DFT results

HSE06 run on ordered Hf0.5Ti0.5O2 [Pc], ε = +1.5% along [001], all other strain components zero finished: calculated direct band gap = 4.989 eV
GGA-PBE run on LaBiAl2O6 [I-42m] finished: calculated direct band gap = 2.592 eV